DFT results

We ran HSE06 ΔSCF on r²SCAN geometries on S on O's site next to Zn on Ga's site in beta-Ga2O3 in C2/m (charge +3, on the Ga site with 6 O at 1.94 to 2.08 Å and the O site with 4 Ga at 1.87 to 2.07 Å, atom: Zn with 4 O at 1.86 to 2.23 Å and 1 S at 2.31 Å, part of the defect) (remark: such values missed their lab check, which had only other elements) and found that its Zn 2p binding energy minus that of zinc substituting for gallium in charge state -1 is 2.26 eV.
When a Zn atom (neighbours O at 1.96, 2.00 and 2.04 Å; H at 1.59 Å; nearest metal Zn at 2.72 Å; 1.59 Å from the defect) at an O vacancy with one H 3.5 Å away (charge -1; as H on metal; the missing O was bonded to 1 In and 3 Zn; the metals nearest to the vacant site are In at 1.6 Å, Zn at 1.9 Å, Zn at 2.6 Å, Zn at 2.6 Å and Zn at 3.0 Å) in amorphous In-Zn mixed oxide with a molar In-to-Zn ratio of 1:5 is calculated with r²SCAN ΔSCF (remark: not checked against measurements; a learned potential made the glass; metals trap two of the electrons, and in HSE06 such forms are almost never as stable as charge +1; includes a lasting rearrangement of the glass; without the cell's charged background, about 0.2 eV higher per unit of positive charge), the zinc 2p core-level binding energy minus its mean value in the film without defects is 0.08 eV.
We ran PBEsol ΔSCF on r²SCAN geometries on Al$_{\mathrm{Zn}}$ in zinc-blende ZnS in No. 216 (charge +1, atom: Zn with 4 S at 2.32 to 2.40 Å, 3.8 Å from the defect) (remark: such values missed their lab check, which had only other elements) and found that its Zn 2p core-level shift relative to the perfect crystal is 0.43 eV.
When a Zn atom (neighbours O at 1.92, 1.93, 2.00 and 2.08 Å; nearest metal Zn at 2.96 Å; 2.37 Å from the defect) at interstitial H (charge +1; as a hydroxyl; nearest metals Zn at 2.4 Å, Ga at 2.4 Å, Zn at 2.6 Å, In at 2.7 Å and Ga at 2.8 Å) in amorphous mixed oxide of indium, gallium and zinc in the atomic proportions 1:1:4 is calculated with LAK ΔSCF on r²SCAN geometries (remark: not checked against measurements; a learned potential made the glass; includes a lasting rearrangement of the glass; without the cell's charged background, about 0.2 eV higher per unit of positive charge), the zinc 2p core-level binding energy minus its mean value in the film without defects is 0.64 eV.